Computed values

crystal, symmetry, method, result
Ba4CaGe4Mg3, No. 6, DFT-HSE06, mean interatomic distance between calcium and its 4 nearest neighbouring atoms 3.060 Å; mean interatomic distance between magnesium and its 4 nearest neighbouring atoms 2.965 Å
C2CaN2S2, No. 15, DFT-r2SCAN, mean interatomic distance between calcium and its 4 nearest neighbouring atoms 2.531 Å
CaMgSe4Zn2, No. 38, DFT-HSE06, mean interatomic distance between calcium and its 4 nearest neighbouring atoms 2.787 Å